[revPBE] 2H-SiGe: formation enthalpy = 0.05 eV atom⁻¹
[r²SCAN] pyrite-type HAlO2: directionally averaged hole effective mass (harmonic mean) = 1.135 m_0
[PET-OMat-S (machine-learned potential)] Mg5Al (space group P2/m): average volume per atom = 21.5 A^3/atom
[PBE] GeNBr, 2D form: average in-plane Young's modulus Y2D = 147.6 N/m
[PBEsol] MnGa2O4 (space group #227), +1.5% [110] uniaxial strain: electron effective mass m* = 0.26 m_0
[mBJ] SnSiO4 (space group #4): computed energy gap = 4.52 eV
[r²SCAN] Ti4NbN5 (space group I4/m), +3% biaxial strain in the (001) plane: unit cell dimension a = 6.964 Å, c lattice constant = 4.222 Å, mass density = 5.749 g/cc, ⟨dNN⟩ = 2.111 Å, shortest center-to-vertex distance in the Ti coordination polyhedron = 2.111 Å, maximum distance from Ti to its first-shell neighbors = 2.257 Å
[EAM (force field)] PdFe (space group #166): min. optical phonon freq. at Γ (imag. as negative) = 106.4 cm-1